formula & symmetry & functional & result \\
\hline
CsBaPuCl6 & P-31c, no. 163 & r2SCAN+U & site moments (Pu) 4.72 μB \\
Ag5UCl12 & P-1 & r2SCAN+rVV10 & site moments (U) 1.12 μB \\
MgPtNpO6 & P-31c, no. 163 & r2SCAN meta-GGA & site moments (Np) 1.05 μB; site moments (O) -0.05 μB \\
TlPuGe2Br8 & P-1, no. 2 & r2SCAN+rVV10 & site moments (Pu) 4.80 μB \\
AcURu2 & R-3m & r2SCAN meta-GGA & site moments (U) 0.69 μB; site moments (Ru) -0.17 μB \\
Cs2RbNiBr6 & P-3m1 & r2SCAN+U+rVV10 & site moments (Ni) 1.45 μB; site moments (Br) -0.06 μB \\
Y6PtO12 & R-3, no. 148 & r2SCAN meta-GGA & site moments (Pt) 0.61 μB \\
FeNiZn2 & P4/mmm, no. 123 & r2SCAN meta-GGA & site moments (Fe) 2.80 μB; site moments (Ni) -0.11 μB; site moments (Zn) -0.03 μB \\
Sr5Mg4Ga4 & I4/m, no. 87 & r2SCAN meta-GGA & site moments (Ga) 0.09 μB \\
Pd9Pt2Zn & P4/mmm, no. 123 & r2SCAN meta-GGA & site moments (Pt) 0.35 μB \\
Na2MgRhF8 & Cmmm & r2SCAN meta-GGA & site moments (Rh) 0.57 μB \\
CsAgPuCl5 & C2/c, no. 15 & r2SCAN+U & site moments (Pu) 4.72 μB \\